DFT results

r2SCAN on r2SCAN+rVV10 geometries run on M-phase (P21/c) HfO2 (-111) film with 6 layers of metal ions and vacuum on both sides, bare, doped with 1 Zr for Hf per 44 Å² cell, dopants in the middle layers (remark: not checked against measurements) finished: solution energy (taking up monoclinic ZrO2 and giving off monoclinic HfO2) = 0.008 eV per Zr, magnitude of the dopant-induced change in the vacuum potential step across the slab = 0.03 eV